Simulation summary

At the DFT (r2SCAN) level, SmRhO3 in Pnma shows a net moment of 1.0 μB/atom. According to HSE12s, NdSF in P4/nmm has a net moment of 1.0 μB/atom.